PBE run on Cr3GeC [Cmcm, orthorhombic] finished: enthalpy of formation = -0.08 eV atom⁻¹
r2SCAN run on Cu5Li2S5 [P3m1, trigonal], no spin finished: enthalpy of formation = -0.54 eV atom⁻¹
HSE06 run on Li2WO4 [I4/mmm] finished: enthalpy of formation = -2.19 eV atom⁻¹; vs measured: Li2WO4 (hexagonal, R-3): formation enthalpy -1603.7 kJ/mol (298 K)
r2SCAN run on CrSrAsF [P4/nmm, tetragonal] finished: enthalpy of formation = -2.05 eV atom⁻¹
r2SCAN run on Be2NbH9 [P-6, hexagonal] finished: enthalpy of formation = -0.01 eV atom⁻¹
r2SCAN run on SnMnBa2O6 [R-3m, rhombohedral] finished: enthalpy of formation = -2.47 eV atom⁻¹
PBE run on Fe2O5C [Cmm2, orthorhombic] finished: enthalpy of formation = -1.26 eV atom⁻¹
r2SCAN+U run on bismuth niobate (BiNbO4) [Cc, monoclinic] finished: enthalpy of formation = -2.39 eV atom⁻¹